Formula; Symmetry; Case; Theory; Remark; Density of states N(E) averaged over approximately E_F ± 0.2 eV [states/eV per atom]
WMo2Te6; C2/m; +1.2% biaxial strain in the (001) plane; optB88-vdW; doubtful: the average over energy may be far from the value at the Fermi level itself, and can even change the other way; 0.580